Calculations on Sn in Si(001) at +3.65% strain under Sb at Δμ = −0.44 eV with LDA yield a surface energy of 0.864 J/m², a clearing potential of -0.960 eV, a mean surface stress of 0.411 N/m, a distance to a phase boundary of 0.47 eV and a segregation energy of -0.289 eV.